{"compound": "Cl-precovered Rh(111) (6.0 Cl per nm²) with adsorbed (CH3)2NNH2", "system": "surface cell area 1.01 nm²", "method": "RPBE//rev-vdW-DF2", "remark": "the same calculation in rev-vdW-DF2 missed its lab check on clean surfaces", "adsorption energy (negative if bound) [eV]": -0.01, "change in adsorption energy from the clean surface (positive if weaker) [eV]": 0.35}
{"compound": "ZnEt2 adsorbed on fluorinated rutile GeO2(110), with 5.6 terminal F and 5.6 bridging F per nm²", "system": "associative (non-dissociative) adsorption at 0.93 nm⁻²", "method": "rev-vdW-DF2//r²SCAN+rVV10", "remark": "not checked against measurements; the gap nearly closes, so it's sensitive to the cell and method; depends on the slab's thickness", "adsorption energy (negative if bound) [eV]": -0.97}
{"compound": "SiH3Cl on Si-terminated TaSi2(10-12) with 15.7 F atoms per nm² preadsorbed", "system": "surface cell area 1.53 nm²", "method": "rev-vdW-DF2", "remark": "this method missed its lab check on clean surfaces; the surface itself rearranges; the layer rearranges into a lower form than its reference; an adsorbed state may be short-lived; it may split as it lands; the layer has a lower arrangement that the search missed; the search may have missed a lower arrangement of the layer; may include a further rebuilding of the surface", "adsorption energy (negative if bound) [eV]": -0.38}
{"compound": "H2O/Ir(211) (methylcyclopentadienyl precoverage 1.6 nm⁻²)", "system": "surface cell area 1.82 nm²", "method": "RPBE//rev-vdW-DF2", "remark": "the same calculation in rev-vdW-DF2 missed its lab check on clean surfaces", "adsorption energy (negative if bound) [eV]": -0.16}
{"compound": "octafluorocyclobutane adsorbed on fluorinated bixbyite In2O3(111), with 3.4 bridging F per nm²", "system": "coverage 0.56 per nm², intact", "method": "ωB97M-V//r²SCAN+rVV10", "remark": "not checked against measurements", "adsorption energy (negative if bound) [eV]": -0.59}
{"compound": "CHF3 adsorbed on a free monolayer of WS2", "system": "coverage 0.72 per nm², intact", "method": "rev-vdW-DF2//r²SCAN+rVV10", "remark": "not checked against measurements", "adsorption energy (negative if bound) [eV]": -0.16}
{"compound": "PF3 adsorbed on tetragonal MoSi2(110) with mixed Mo/Si termination", "method": "r²SCAN+rVV10//rev-vdW-DF2", "remark": "the same calculation in rev-vdW-DF2 missed its lab check", "adsorption energy (negative if bound) [eV]": -2.00, "formation energy (against HF(g), PH3(g) and H2(g)) [eV]": -3.39}
{"compound": "SiHCl3 adsorbate on a C54-type TiSi2(111) slab with Si termination and 1.7 preadsorbed C6H6 per nm²", "system": "surface cell area 1.82 nm²", "method": "RPBE//rev-vdW-DF2", "remark": "the same calculation in rev-vdW-DF2 missed its lab check on clean surfaces; an adsorbed state may be short-lived", "adsorption energy (negative if bound) [eV]": 0.19}